Computed values

Formula  Symmetry  Method  Shortest center-to-vertex distance in the O coordination polyhedron [Å]  Longest center-to-vertex distance in the O coordination polyhedron [Å]
monoclinic Ta3NbO10  Cm  HSE06  1.865  2.197
Sr4NbSb3O14  Cm  PBEsol  1.890  2.114